First-principles data

Cs3UI6 in P42/m by r2SCAN+U → U–I nearest-neighbor distance 3.14 Å, Cs–I nearest-neighbor distance 3.86 Å
intermetallic CrPt5 in Cmmm by DFT-r2SCAN → Cr–Pt nearest-neighbor distance 2.70 Å, closest Pt–Pt contact distance 2.73 Å
intermetallic ScZr6In in P-6m2 by DFT-r2SCAN → closest Zr–Zr contact distance 3.13 Å, Zr–In nearest-neighbor distance 3.16 Å, Sc–Zr nearest-neighbor distance 3.17 Å
intermetallic TaW7 in Im-3m by DFT-r2SCAN → Ta–W nearest-neighbor distance 2.75 Å, closest W–W contact distance 2.75 Å
Li4MgPoO6 in C2 by DFT-r2SCAN → Po–O nearest-neighbor distance 2.03 Å, Mg–O nearest-neighbor distance 2.08 Å, Li–O nearest-neighbor distance 2.11 Å
intermetallic PtCu4Au4 in I4/mmm by DFT-r2SCAN → Cu–Au nearest-neighbor distance 2.66 Å, Pt–Cu nearest-neighbor distance 2.70 Å
KSnAsTe3 in P21/m by r2SCAN+rVV10 → As–Te nearest-neighbor distance 2.71 Å, Sn–Te nearest-neighbor distance 2.87 Å, K–Sn nearest-neighbor distance 3.54 Å
Sc2CrCo5B2 (scandium chromium cobalt boride) in P4/mbm by DFT-r2SCAN → Co–B nearest-neighbor distance 2.06 Å, Cr–Co nearest-neighbor distance 2.50 Å, Sc–B nearest-neighbor distance 2.50 Å
intermetallic AgAl in P-6m2 by DFT-r2SCAN → Ag–Al nearest-neighbor distance 2.78 Å
Ta4CoSi (tantalum cobalt silicide) in I422 by DFT-r2SCAN → Co–Si nearest-neighbor distance 2.49 Å, Ta–Co nearest-neighbor distance 2.62 Å
intermetallic Ti2NbFe in P4/mmm by DFT-r2SCAN → Ti–Fe nearest-neighbor distance 2.56 Å, Ti–Nb nearest-neighbor distance 2.90 Å
intermetallic MgHfNiCu in F-43m by DFT-r2SCAN → Hf–Ni nearest-neighbor distance 2.70 Å, Mg–Cu nearest-neighbor distance 2.70 Å, Mg–Ni nearest-neighbor distance 2.70 Å
MgPt7Ge2Bi2 in I4/mmm by DFT-r2SCAN → Pt–Ge nearest-neighbor distance 2.42 Å, Mg–Pt nearest-neighbor distance 2.79 Å, Pt–Bi nearest-neighbor distance 2.83 Å
Rb3UI2Br6 in C2/m by r2SCAN+U → U–Br nearest-neighbor distance 2.69 Å, Rb–Br nearest-neighbor distance 3.52 Å, Rb–I nearest-neighbor distance 3.56 Å
intermetallic Fe5Rh2Pt5 in C2/m by DFT-r2SCAN → Fe–Rh nearest-neighbor distance 2.58 Å, Fe–Pt nearest-neighbor distance 2.60 Å
Li2UPuF8 (lithium uranium plutonium fluoride) in I-4 by r2SCAN+U → Li–F nearest-neighbor distance 1.90 Å, Pu–F nearest-neighbor distance 2.37 Å, U–F nearest-neighbor distance 2.40 Å
SrIr6SiSb3 in P-6m2 by DFT-r2SCAN → Ir–Si nearest-neighbor distance 2.43 Å, Ir–Sb nearest-neighbor distance 2.61 Å, Sr–Sb nearest-neighbor distance 3.18 Å
LiCr2O4 in Fd-3m by r2SCAN+U → Cr–O nearest-neighbor distance 1.95 Å, Li–O nearest-neighbor distance 1.96 Å
hashemite (BaCrO4) by DFT-r2SCAN → Cr–O nearest-neighbor distance 1.63 Å, Ba–O nearest-neighbor distance 2.74 Å
RbK2VBr6 (rubidium potassium vanadium bromide) in R3 by r2SCAN+U+rVV10 → V–Br nearest-neighbor distance 2.56 Å, K–Br nearest-neighbor distance 3.22 Å, Rb–Br nearest-neighbor distance 3.24 Å
VNi4P16 in C2/c by DFT-r2SCAN → closest P–P contact distance 2.19 Å, Ni–P nearest-neighbor distance 2.21 Å, V–P nearest-neighbor distance 2.41 Å
Sn4SbTe3 in I4/mmm by r2SCAN+rVV10 → Sn–Sb nearest-neighbor distance 3.06 Å, Sn–Te nearest-neighbor distance 3.12 Å
ZrS2 in P21/m by DFT-r2SCAN → Zr–S nearest-neighbor distance 2.54 Å
CoInZrS3 in Cmcm by DFT-r2SCAN → Co–S nearest-neighbor distance 2.26 Å, Zr–S nearest-neighbor distance 2.58 Å, In–S nearest-neighbor distance 3.05 Å